First-principles data

* oxygen on Cu(111), after 1000 L of O2 at 250 K: kinetic Monte Carlo on r²SCAN (VASP) θ_O 0.25 ML
* monolayer Rh/Ir(111) surface with oxygen adsorbed from 255 L of O₂ at 200 K: kinetic Monte Carlo on r²SCAN (VASP) θ_O 0.49 ML